Formula & Space group & Theory & Result \\
\hline
In(TeO3)F & No. 14 & r2SCAN+rVV10 & average volume of indium atoms by Bader partitioning 11.7 Å3; average volume of tellurium atoms by Bader partitioning 17.5 Å3; average volume of oxygen atoms by Bader partitioning 13.9 Å3; average volume of fluorine atoms by Bader partitioning 14.7 Å3 \\
LiGe (lithium germanide) & No. 141 & r2SCAN meta-GGA & average volume of lithium atoms by Bader partitioning 3.6 Å3; average volume of germanium atoms by Bader partitioning 27.8 Å3 \\
Ba2Pd4Zn3In & P-4m2 & r2SCAN meta-GGA & average volume of barium atoms by Bader partitioning 25.5 Å3; average volume of palladium atoms by Bader partitioning 23.9 Å3; average volume of zinc atoms by Bader partitioning 16.8 Å3; average volume of indium atoms by Bader partitioning 21.7 Å3 \\
HfMn2Al10 & Cmcm & r2SCAN meta-GGA & average volume of hafnium atoms by Bader partitioning 16.8 Å3; average volume of manganese atoms by Bader partitioning 24.9 Å3; average volume of aluminum atoms by Bader partitioning 13.3 Å3 \\
Mn6BP & No. 5 & r2SCAN meta-GGA & average volume of manganese atoms by Bader partitioning 11.2 Å3; average volume of boron atoms by Bader partitioning 10.7 Å3; average volume of phosphorus atoms by Bader partitioning 15.1 Å3 \\
intermetallic Ca6MgIn & No. 139 & r2SCAN meta-GGA & average volume of calcium atoms by Bader partitioning 29.1 Å3; average volume of magnesium atoms by Bader partitioning 52.9 Å3; average volume of indium atoms by Bader partitioning 61.6 Å3 \\
Al2AmSe4 (aluminum americium selenide) & No. 66 & r2SCAN+rVV10 & average volume of aluminum atoms by Bader partitioning 6.0 Å3; average volume of americium atoms by Bader partitioning 24.5 Å3; average volume of selenium atoms by Bader partitioning 35.4 Å3 \\
CaPdZnAl & R3m & r2SCAN meta-GGA & average volume of calcium atoms by Bader partitioning 15.5 Å3; average volume of palladium atoms by Bader partitioning 32.0 Å3; average volume of zinc atoms by Bader partitioning 23.0 Å3; average volume of aluminum atoms by Bader partitioning 13.4 Å3 \\
ZrTi2Ni4As4 (zirconium titanium nickel arsenide) & No. 6 & r2SCAN meta-GGA & average volume of zirconium atoms by Bader partitioning 13.2 Å3; average volume of titanium atoms by Bader partitioning 10.2 Å3; average volume of nickel atoms by Bader partitioning 12.7 Å3; average volume of arsenic atoms by Bader partitioning 20.1 Å3 \\
MgMn2(PO4)2F2 & No. 1 & r2SCAN+U & average volume of magnesium atoms by Bader partitioning 5.2 Å3; average volume of manganese atoms by Bader partitioning 7.7 Å3; average volume of phosphorus atoms by Bader partitioning 2.8 Å3; average volume of oxygen atoms by Bader partitioning 14.9 Å3; average volume of fluorine atoms by Bader partitioning 13.0 Å3 \\
Zr6VAs2 & P-62m & r2SCAN meta-GGA & average volume of zirconium atoms by Bader partitioning 17.8 Å3; average volume of vanadium atoms by Bader partitioning 21.9 Å3; average volume of arsenic atoms by Bader partitioning 25.8 Å3 \\
intermetallic FeNiPt2 & No. 139 & r2SCAN meta-GGA & average volume of iron atoms by Bader partitioning 9.6 Å3; average volume of nickel atoms by Bader partitioning 10.3 Å3; average volume of platinum atoms by Bader partitioning 17.1 Å3 \\